Computed values

Calculations on the substitutional Cu-In pair (both on Ag sites) in Ag (space group Fm-3m) (supercell of 108 sites, pair distance 5.02 Å, ideal sites 5.03 Å apart, 2 shared host neighbours) with r²SCAN yield a closest In-Ag contact of 2.92 Å and a displacement of In from the ideal lattice site of 0.01 Å.